Computed values

We ran r2SCAN on a Zn atom (bonded to 4 O; 1.96 Å from the defect) at an O vacancy with one H 2.1 Å away (charge -1; as H on metal; the missing O was bonded to 1 Ga and 3 Zn; the metals nearest to the vacant site are Ga at 1.7 Å, Zn at 1.8 Å, Zn at 2.0 Å, Zn at 2.6 Å and Zn at 2.7 Å) in melt-quenched amorphous InGaZnO4 (quench rate 270 K/ps) (remark: such values missed their lab check; a learned potential made the glass; it may ionize in a larger cell; metals trap two of the electrons, and in HSE06 such forms are almost never as stable as charge +1; includes a lasting rearrangement of the glass) and found that its ⁶⁷Zn C_Q is 29.5 MHz and its ηQ is 0.40.